Relaxed structures from a DFT study of Hf on Si's site near the interface of HfO2 on Si(001)

They can include metastable forms and reference structures, such as a clean host or a free molecule. Learned potentials proposed many of the starting structures, and made any amorphous part.

A periodic cell (H4Hf40O90Si103, charge -3, net moment 1 μB), relaxed in HSE06:
237
Lattice="10.8885 0 0 0 10.8885 0 -0.3885 -0.5417 31.6355" pbc="T T T"
O 1.276 9.382 0.147
O 1.133 4.162 0.23
Si 7.577 8.399 0.396
Si 0.122 10.527 0.416
Si 5.28 10.696 0.434
Si 2.354 3.108 0.557
Si 5.774 5.001 0.743
Si 10.827 5.207 0.661
Si 2.318 8.251 0.723
Si 7.369 3.205 0.753
Si 1.19 1.348 1.707
Si 9.26 9.541 1.672
Si 6.459 1.345 1.823
Si 9.259 4.035 1.923
Si 3.9 4.152 1.931
Si 6.637 6.823 1.912
Si 3.86 9.518 1.918
Si 1.071 6.771 1.989
Si 7.963 0.036 3.107
Si 2.497 0.047 3.216
Si 10.674 2.624 3.172
Si 10.547 8.2 3.18
Si 5.132 2.676 3.253
Si 2.516 5.467 3.294
Si 8 5.489 3.291
Si 5.231 8.15 3.263
Si 6.517 4.106 4.533
Si 1.087 9.541 4.541
Si 6.637 9.554 4.53
Si 9.281 1.388 4.61
Si 1.103 4.051 4.589
Si 3.852 6.818 4.643
Si 9.297 6.878 4.638
Si 3.833 1.346 4.662
Si 5.264 -0.026 5.928
Si 2.469 8.182 5.933
Si 10.648 -0.005 5.957
Si 2.48 2.717 5.992
Si 7.832 2.804 5.951
Si 5.251 5.479 5.97
Si 10.639 5.53 5.955
Si 7.884 8.163 5.968
Si 10.179 3.184 6.476
Si 1.122 1.346 7.349
Si 6.602 1.33 7.322
Si 3.923 4.043 7.32
Si 1.174 6.786 7.338
Si 3.929 9.459 7.281
Si 9.334 9.46 7.315
Si 6.796 6.605 7.369
Hf 8.721 4.73 7.931
Si 2.566 -0.057 8.631
Si 5.331 8.036 8.582
Si 7.992 -0.043 8.669
Si 5.293 2.697 8.718
Si 2.554 5.4 8.681
Si 10.67 8.088 8.716
Si 10.665 2.733 8.793
Si 6.829 4.138 9.812
Si 9.285 6.559 9.888
Si 3.9 1.292 10.008
Si 3.969 6.749 10.017
Si 6.611 9.436 9.994
Si 1.219 9.468 9.983
Si 9.351 1.298 10.07
Si 1.216 4.037 10.09
Si 7.983 2.737 11.322
Si 5.39 5.331 11.281
Si 7.99 7.992 11.27
Si -0.115 -0.062 11.35
Si 5.249 -0.073 11.364
Si 2.586 2.647 11.408
Si 10.731 5.431 11.39
Si 2.581 8.114 11.35
Si 9.373 9.398 12.547
Si 6.613 1.379 12.623
Si 4.02 3.997 12.69
Si 1.282 6.723 12.726
Si 6.65 6.684 12.749
Si 1.218 1.29 12.783
Si 9.392 4.021 12.754
Si 3.906 9.447 12.773
Si 8.021 -0.029 13.77
Si -0.167 8.099 13.945
Si -0.102 2.696 14.142
Si 5.31 2.653 14.128
Si 2.706 5.363 14.066
Si 5.255 8.031 14.107
Si 2.567 -0.065 14.18
Si 8.024 5.333 14.167
Si 6.711 9.543 15.134
Si 9.27 1.264 15.257
Si 9.499 6.72 15.392
Si 1.145 9.381 15.416
Si 1.354 4.057 15.493
Si 3.989 1.27 15.561
Si 6.636 3.986 15.591
Si 3.963 6.672 15.615
Si 8.155 8.307 16.413
Si 10.354 10.567 16.54
Si 2.017 7.569 16.625
Si 5.589 -0.049 16.727
Si 7.721 2.242 16.738
Si 0.368 5.827 16.69
Si 2.952 2.943 16.882
Si 5.185 5.167 17.093
O 9.205 9.461 17.21
O 6.677 1.064 17.313
O 7.041 7.632 17.352
O 4.074 3.985 17.603
H 8.431 2.762 17.936
O 10.607 0.406 18.014
H 2.206 7.986 18.035
O 5.045 9.876 17.98
O 0.001 5.401 18.217
O 2.38 2.33 18.302
O 5.768 5.736 18.531
Hf 5.998 7.995 19.001
Hf 9.233 10.231 19.288
Hf 1.003 1.396 19.433
O 7.72 8.988 19.426
O 1.699 10.307 19.545
O 3.931 7.904 19.587
Hf 3.708 10.009 19.703
O 10.588 2.84 19.786
O 8.094 0.893 19.902
O 4.338 1.078 19.945
O 8.604 6.157 19.875
Hf 10.136 4.862 19.951
O 5.971 3.018 20.072
Hf 3.933 3.185 20.171
O 10.113 8.765 20.318
Hf 6.838 4.97 20.441
O 2.491 4.585 20.485
O 8.514 3.78 20.633
O 6.53 7.129 20.729
O 5.496 9.76 20.652
O 10.501 0.387 20.767
Hf 6.253 0.926 20.787
O 4.822 5.082 21.05
O 2.089 1.99 21.053
Hf 3.357 6.641 21.14
Hf 8.38 7.859 21.174
Hf 9.227 2.02 21.366
O 0.351 5.293 21.544
Hf 0.87 9.602 21.472
O 1.529 7.665 21.578
O 2.96 10.09 21.633
O 7.631 9.904 21.907
O 7.342 1.945 22.204
O 4.019 2.926 22.226
Hf 1.683 3.83 22.277
O 4.44 7.687 22.336
O 9.153 6.381 22.441
O 6.909 4.964 22.498
O -0.211 2.841 22.551
O 5.248 0.518 22.653
Hf 3.2 0.896 22.729
Hf 5.709 9.144 22.767
O 3.042 5.466 22.937
O 10.211 8.764 22.871
Hf 0.176 6.787 23.004
O 1.096 -0.206 23.249
Hf 5.017 4.561 23.215
O 7.421 7.977 23.248
O 9.256 0.775 23.409
O 2.05 2.286 23.677
Hf 8.631 9.773 23.722
Hf 7.851 6.024 24.033
Hf 0.223 1.512 24.086
Hf 6.783 1.508 24.112
O 0.878 5.073 24.072
O 1.655 7.756 24.342
O 5.944 3.249 24.383
O 6.683 10.378 24.417
O 3.324 -0.222 24.485
O 5.757 6.007 24.526
O 4.988 8.615 24.769
O 9.953 6.675 24.853
Hf 2.624 6.024 24.968
O 3.68 4.283 25.101
O 8.562 4.441 25.244
Hf 1.667 9.61 25.262
O 0.261 2.892 25.541
O 5.148 1.35 25.637
O 8.84 9.633 25.717
O 0.748 0.442 25.784
O 7.987 1.535 25.781
Hf 10.54 4.841 25.792
O 7.677 7.071 25.846
Hf 4.774 10.291 25.918
Hf 5.705 7.28 26.112
Hf 4.405 3.027 26.411
O 3.687 6.87 26.486
O 1.44 5.714 26.571
Hf 9.441 7.804 26.581
O 0.348 8.766 26.689
O 3.043 9.537 26.781
Hf 7.839 3.293 26.897
O 5.98 4.174 26.913
O 6.216 9.198 27.069
Hf 8.025 -0.138 27.345
O 2.543 2.712 27.348
Hf 0.507 1.856 27.36
O 9.819 3.428 27.371
O 9.92 6.028 27.526
O 9.836 0.536 27.854
O 4.521 0.304 27.971
O 7.129 1.687 28.061
O 6.135 6.734 28.125
Hf 2.436 6.722 28.164
O 8.945 8.941 28.217
O 1.449 0.256 28.542
O 3.731 5.271 28.644
Hf -0.064 9.767 28.722
O 4.767 2.936 28.783
O 7.854 4.326 28.753
Hf 3.113 9.967 28.839
Hf 5.888 4.885 28.915
Hf 10.164 4.671 29.045
O 1.61 8.504 28.982
O 0.573 3.012 29.076
O 4.249 8.329 29.137
O 6.926 -0.475 29.204
Hf 2.543 3.634 29.177
O 1.27 5.403 29.194
Hf 6.26 8.471 29.224
Hf 5.665 1.158 29.32
O 7.42 7.376 30.49
O 10.222 10.323 30.515
O 4.361 -0.109 30.59
O 2.754 2.449 30.758
O 5.343 4.878 30.801
H 7.157 2.331 30.883
O 9.773 5.164 30.902
H 2.597 7.047 31.197
O 5.977 8.989 31.527

A periodic cell (H8Hf79O180Si207, charge +2), relaxed in HSE06:
474
Lattice="10.8885 10.8885 0 -10.8885 10.8885 0 -0.3885 -0.5417 31.6355" pbc="T T T"
O -4.344 9.585 0.003
O 6.572 9.609 0.04
O 1.411 9.349 0.19
O 1.382 20.254 0.186
O 1.223 4.137 0.317
O 1.222 15.017 0.33
Si -3.213 8.38 0.39
Si 7.691 8.401 0.411
Si 0.219 10.453 0.401
Si 0.201 21.369 0.406
Si -5.457 10.734 0.462
Si 5.483 10.769 0.517
Si 2.434 3.064 0.559
Si 2.439 13.944 0.551
Si 0.024 5.191 0.669
Si 2.473 8.224 0.716
Si -5.013 15.85 0.737
Si 5.895 15.822 0.735
Si 0.014 16.068 0.662
Si 2.439 19.119 0.699
Si 7.518 14.046 0.801
Si -3.397 14.067 0.77
Si 1.266 1.312 1.69
Si -1.503 9.447 1.689
Si 9.385 9.474 1.718
Si 1.279 12.181 1.679
Si 4.018 4.089 1.934
Si -4.158 6.785 1.891
Si 6.742 6.791 1.899
Si -6.912 9.51 1.884
Si 4.006 9.515 1.903
Si -4.293 12.225 1.882
Si -1.543 14.912 1.946
Si 4.034 14.959 1.922
Si -1.534 4.044 1.961
Si 1.214 6.745 1.987
Si 6.628 12.226 1.961
Si 1.187 17.632 1.963
Si -2.819 10.835 3.103
Si -0.113 13.475 3.139
Si -0.119 2.607 3.16
Si -5.569 8.118 3.226
Si -0.207 8.137 3.212
Si 8.096 10.836 3.187
Si -8.303 10.902 3.18
Si 2.6 10.896 3.189
Si 2.656 16.324 3.242
Si -0.206 19.038 3.209
Si 2.653 5.424 3.3
Si -2.806 5.482 3.311
Si 5.342 8.11 3.257
Si -5.639 13.535 3.294
Si 5.267 13.551 3.327
Si -2.802 16.355 3.302
Si 1.227 4.017 4.538
Si -4.184 9.507 4.52
Si 1.215 9.504 4.522
Si -1.477 12.149 4.51
Si 1.272 14.887 4.481
Si 1.195 20.415 4.525
Si -6.94 6.804 4.618
Si 6.721 9.466 4.587
Si -6.989 12.203 4.635
Si 3.925 12.185 4.644
Si 9.409 12.203 4.571
Si -4.219 14.934 4.563
Si 6.664 14.968 4.595
Si -1.454 17.679 4.649
Si -1.471 6.809 4.666
Si 3.989 6.794 4.664
Si -2.856 13.508 5.848
Si -0.143 -0.03 5.934
Si -2.851 2.696 5.918
Si -0.101 5.396 5.933
Si 2.567 8.147 5.94
Si -8.334 8.171 5.913
Si -2.875 8.172 5.949
Si -5.569 10.836 5.908
Si -0.157 10.819 5.915
Si 5.345 10.826 5.943
Si 2.583 13.594 5.941
Si -0.027 16.281 5.866
Si 2.539 2.687 5.955
Si 5.337 5.346 6.007
Si -5.588 5.429 5.961
Si 8.075 8.103 6.025
Si -1.507 14.956 7.071
Si 1.247 12.169 7.226
Si 1.185 1.338 7.303
Si 3.892 4.04 7.324
Si -1.495 4.059 7.273
Si -4.229 6.805 7.294
Si 1.222 6.772 7.31
Si 6.659 6.756 7.347
Si -6.952 9.504 7.269
Si -1.514 9.503 7.318
Si 3.968 9.472 7.28
Si 9.39 9.533 7.331
Si -4.234 12.218 7.275
Si 6.67 12.229 7.294
Si 3.934 14.953 7.315
Si 1.231 17.671 7.294
Si -2.854 5.436 8.613
Si -5.615 8.142 8.639
Si 2.598 10.845 8.634
Si -8.313 10.872 8.612
Si -5.643 13.532 8.646
Si -0.105 13.538 8.571
Si -0.163 2.708 8.653
Si 2.562 5.421 8.697
Si -0.163 8.129 8.663
Si 5.301 8.105 8.713
Si -2.896 10.864 8.661
Si 8.009 10.88 8.685
Si 5.3 13.586 8.659
Si 2.582 16.33 8.672
Si -0.106 19.074 8.651
Hf -1.863 15.333 9.58
Si -4.407 15.062 9.899
Si -1.516 1.371 10.02
Si -4.215 4.096 9.97
Si 1.18 4.054 10.039
Si -6.936 6.789 10.036
Si -1.524 6.764 10.021
Si -9.645 9.543 9.992
Si -4.277 9.496 10.016
Si 1.21 9.517 9.978
Si 6.606 9.537 10.037
Si -7.017 12.207 10.015
Si 3.894 12.238 9.999
Si -1.533 12.253 9.995
Si 1.19 14.961 10.013
Si -1.582 17.851 9.972
Si 3.906 6.79 10.061
Si -0.126 0.012 11.339
Si -2.866 2.768 11.346
Si -8.306 8.178 11.347
Si -0.127 10.904 11.333
Si 2.533 2.684 11.396
Si -5.571 5.408 11.37
Si -0.167 5.421 11.407
Si 5.247 5.421 11.428
Si -2.938 8.096 11.351
Si 2.543 8.179 11.378
Si 7.929 8.166 11.413
Si -5.675 10.844 11.362
Si 5.216 10.886 11.39
Si -2.94 13.626 11.374
Si 2.534 13.575 11.391
Si -0.145 16.387 11.429
Si -1.543 9.514 12.568
Si 9.357 9.549 12.613
Si -4.373 12.304 12.646
Si 6.58 12.344 12.621
Si 3.893 4.042 12.743
Si 1.228 6.786 12.725
Si 3.934 14.941 12.701
Si 1.273 17.727 12.744
Si 1.186 1.339 12.797
Si -1.527 4.076 12.792
Si -4.26 6.743 12.798
Si 6.612 6.755 12.805
Si -7.008 9.498 12.794
Si 3.874 9.508 12.785
Si 1.19 12.227 12.784
Si -1.545 14.981 12.782
Si -2.901 10.954 13.795
Si 7.978 10.975 13.825
Si -0.211 8.171 13.948
Si -0.214 19.065 13.962
Si 2.617 5.432 14.106
Si -5.668 8.096 14.13
Si 5.207 8.109 14.141
Si -5.644 13.616 14.14
Si -0.132 13.631 14.144
Si 5.26 13.603 14.117
Si 2.645 16.308 14.081
Si -0.138 2.743 14.169
Si -2.896 5.387 14.199
Si -8.354 10.871 14.188
Si 2.534 10.874 14.189
Si -2.911 16.29 14.203
Si -4.225 9.62 15.135
Si 6.667 9.618 15.145
Si -1.657 1.353 15.314
Si -1.659 12.237 15.283
Si -1.436 6.793 15.398
Si -9.775 9.435 15.427
Si 1.105 9.438 15.415
Si -1.431 17.676 15.403
Si 1.283 4.112 15.515
Si 3.955 12.213 15.538
Si 1.293 15.004 15.489
Si -4.309 4.045 15.584
Si -6.973 6.738 15.614
Si 3.909 6.741 15.624
Si -6.942 12.208 15.551
Si -4.306 14.936 15.593
Si -2.796 8.369 16.422
Si 8.091 8.365 16.429
Si -0.577 10.618 16.548
Si 1.971 7.637 16.64
Si 10.309 10.613 16.556
Si 1.977 18.514 16.639
Si 0.316 5.888 16.711
Si -5.353 10.895 16.738
Si 5.534 10.894 16.74
Si 0.322 16.766 16.706
Si -3.22 13.202 16.766
Si 7.658 13.208 16.78
Si 2.889 2.98 16.876
Si 2.893 13.861 16.863
Si 5.122 5.223 17.095
Si 5.125 16.103 17.087
O -1.73 9.511 17.175
O 9.164 9.498 17.183
O -3.938 7.689 17.305
O 6.959 7.671 17.316
O -4.264 12.02 17.287
O 6.613 12.023 17.297
O 4.014 4.034 17.523
O 4.005 14.923 17.517
O -5.906 9.923 17.944
O 4.977 9.921 17.943
O -0.306 0.42 18.015
H -2.553 2.87 17.976
H 2.175 8.073 18.037
O -0.313 11.32 18.005
H -2.518 13.737 17.955
H 2.189 18.933 18.04
O -0.044 5.436 18.212
O 2.316 13.206 18.233
O -0.04 16.302 18.202
O 2.33 2.317 18.252
O -5.177 5.769 18.505
O 5.713 5.768 18.515
Hf -4.922 8.007 19.038
Hf 5.968 8.005 19.043
Hf -1.667 10.235 19.301
Hf 9.223 10.231 19.308
O -3.169 8.975 19.398
O 7.721 8.973 19.401
Hf 0.993 1.402 19.458
O -9.221 10.302 19.531
O 1.665 10.304 19.524
Hf 0.992 12.292 19.452
O -6.989 7.902 19.567
O 3.9 7.9 19.566
Hf -7.218 10.009 19.707
Hf 3.668 10.008 19.702
O -0.32 2.84 19.774
O -2.32 6.144 19.847
O -0.323 13.728 19.775
O -2.317 17.031 19.849
O -2.812 11.782 19.88
O 8.077 11.78 19.879
O -6.559 11.956 19.944
O 4.323 11.958 19.939
Hf -0.784 4.857 19.962
O -4.917 13.905 20.041
O 5.968 13.905 20.037
Hf -0.782 15.744 19.962
Hf -6.942 14.061 20.24
Hf 3.943 14.065 20.238
O -0.783 8.751 20.296
O -0.781 19.636 20.303
O 2.484 4.564 20.49
Hf -4.061 4.954 20.456
O 2.482 15.456 20.488
Hf -4.06 15.841 20.462
O -5.4 9.725 20.604
O 5.488 9.727 20.6
O -2.386 3.775 20.651
O -4.375 7.122 20.731
O 6.516 7.123 20.739
O -2.384 14.664 20.655
O -0.405 0.381 20.769
O -0.405 11.27 20.765
Hf -4.645 11.776 20.782
Hf 6.239 11.783 20.773
O 2.089 12.877 21.05
O 4.814 5.059 21.061
Hf 3.33 6.618 21.133
O -8.799 12.871 21.057
O 4.812 15.948 21.056
Hf 3.33 17.508 21.135
Hf -2.51 7.849 21.165
Hf -2.507 18.736 21.171
Hf -1.684 2.008 21.374
Hf -1.683 12.896 21.377
O 0.339 5.278 21.534
Hf -10.039 9.578 21.471
Hf 0.846 9.578 21.465
O 0.336 16.168 21.536
O 1.512 7.647 21.569
O -7.951 10.077 21.625
O 2.933 10.081 21.62
O 1.513 18.536 21.576
O -3.277 9.896 21.883
O 7.616 9.886 21.885
O -3.579 12.818 22.188
O 7.309 12.819 22.181
Hf 1.65 3.814 22.284
O -6.474 7.675 22.317
O 4.411 7.678 22.314
O -6.844 13.769 22.255
O 4.046 13.77 22.251
Hf 1.649 14.706 22.283
O -1.756 6.356 22.412
O -1.756 17.245 22.419
O -3.991 4.943 22.496
O -3.99 15.829 22.502
O -0.229 2.82 22.551
O -5.653 11.35 22.642
O 5.239 11.351 22.635
O -0.228 13.711 22.55
Hf 5.697 9.108 22.748
Hf -7.7 11.753 22.745
Hf 3.194 11.756 22.737
O -0.711 8.739 22.837
Hf -5.193 9.11 22.754
O -0.709 19.629 22.844
O 3.035 5.443 22.928
O 3.033 16.331 22.93
Hf 0.152 6.768 22.993
Hf 0.152 17.658 22.999
O -3.473 7.967 23.238
O 7.415 7.966 23.247
Hf -5.875 15.424 23.232
Hf 5.014 15.425 23.231
O -9.813 10.641 23.259
O 1.072 10.635 23.262
O -1.655 11.652 23.387
O 9.225 11.653 23.392
O 2.028 2.258 23.668
Hf -2.275 9.758 23.71
Hf 8.615 9.755 23.714
O 2.03 13.145 23.664
O 0.862 5.045 24.05
Hf -3.052 6.011 24.018
Hf -3.055 16.901 24.025
Hf 0.204 1.477 24.083
Hf -4.12 12.382 24.098
Hf 0.206 12.369 24.083
Hf 6.778 12.384 24.094
O 0.861 15.936 24.055
O 1.628 7.727 24.336
O 1.627 18.617 24.346
O -4.217 10.36 24.428
O 6.666 10.361 24.428
O -4.914 14.139 24.416
O 5.98 14.139 24.404
O -5.153 5.997 24.513
O 5.732 5.996 24.516
O -7.585 10.632 24.489
O 3.309 10.635 24.48
O 4.978 8.581 24.747
O -0.959 6.648 24.832
O -5.913 8.585 24.751
O -0.962 17.541 24.838
Hf 2.611 5.994 24.938
Hf 2.612 16.882 24.945
O 3.664 4.248 25.081
O 3.67 15.138 25.085
O -2.341 4.418 25.212
Hf 1.655 9.585 25.23
O -2.342 15.308 25.217
Hf -9.231 9.58 25.255
O 0.247 2.854 25.538
O 0.243 13.746 25.537
O -5.765 12.224 25.594
O 5.131 12.228 25.591
O -2.026 9.609 25.697
O 8.859 9.608 25.701
Hf -0.378 4.794 25.761
O -3.236 7.04 25.843
O -10.157 11.29 25.787
O 0.738 11.294 25.785
O -2.901 12.404 25.76
O 7.99 12.404 25.761
Hf -0.377 15.689 25.766
Hf -6.092 10.27 25.883
Hf 4.811 10.272 25.869
O -3.24 17.922 25.857
Hf -5.211 7.252 26.103
Hf 5.673 7.252 26.109
Hf -6.504 13.89 26.397
Hf 4.387 13.888 26.401
O 1.407 5.639 26.53
O -7.231 6.822 26.491
O 3.653 6.817 26.491
O 1.412 16.536 26.54
Hf -1.472 7.766 26.559
Hf -1.476 18.658 26.568
O 0.347 8.719 26.712
O 3.073 9.465 26.744
O 0.347 19.605 26.729
O -7.822 9.477 26.77
Hf -3.083 3.289 26.855
O -4.942 4.183 26.902
Hf -3.087 14.18 26.854
O -4.95 15.074 26.907
O -4.659 9.188 27.045
O 6.222 9.187 27.046
O 2.517 2.691 27.344
Hf -2.864 10.759 27.301
Hf 8.029 10.766 27.308
O 2.513 13.582 27.337
Hf 0.493 1.823 27.356
O -1.102 3.385 27.356
Hf 0.49 12.714 27.353
O -1.107 14.272 27.357
O -0.98 5.988 27.51
O -0.983 16.877 27.51
O -1.048 0.488 27.865
O -6.38 11.198 27.939
O 4.503 11.2 27.94
O -1.052 11.374 27.863
O -3.765 12.591 28.022
O 7.133 12.597 28.028
Hf 2.304 6.617 28.099
O -4.783 6.732 28.123
O 6.083 6.743 28.14
Hf 2.323 17.527 28.11
O -1.978 8.894 28.205
O 8.91 8.897 28.213
O -9.442 11.095 28.547
O 1.444 11.092 28.538
O -3.051 4.331 28.74
O 3.669 5.273 28.694
Hf -0.066 9.711 28.672
Hf 3.113 9.898 28.709
O -3.061 15.221 28.737
O 3.678 16.172 28.703
Hf -0.06 20.603 28.685
Hf -7.76 9.911 28.763
O -6.149 13.83 28.77
O 4.735 13.833 28.751
Hf -5.032 4.879 28.883
Hf -5.039 15.77 28.888
Hf -0.803 4.615 29.024
O -9.227 8.441 28.978
O 1.66 8.424 28.954
Hf -0.795 15.505 29.02
O 0.535 2.96 29.092
O 0.538 13.855 29.087
Hf 2.51 3.597 29.166
O 1.2 5.335 29.186
Hf -4.495 8.483 29.17
Hf 6.401 8.495 29.182
O -3.925 10.444 29.169
O 6.966 10.45 29.162
Hf 2.513 14.495 29.156
O 1.204 16.235 29.183
O -6.462 8.503 29.302
Hf -5.238 12.043 29.268
Hf 5.648 12.045 29.271
O 4.444 8.572 29.357
O -3.387 7.365 30.499
O 7.513 7.386 30.52
O -0.625 10.197 30.525
O 10.242 10.22 30.53
O -6.355 10.924 30.711
O 2.779 13.315 30.746
O -5.467 4.796 30.813
O 4.628 11.02 30.795
O -8.1 13.311 30.761
O -5.492 15.723 30.817
O -1.074 5.104 30.936
H -3.561 13.182 30.936
O -1.087 15.972 30.929
H 7.354 13.129 30.976
H 2.731 7 31.2
H 2.696 17.899 31.18
